r2SCAN+SOC predicts that monoclinic AuCuGa2Se3Te in Cm has an excess enthalpy over a mechanical mixture of I-42m AuCuGa2Te4 and I-42m AuCuGa2Se4 of 10.99 meV/atom.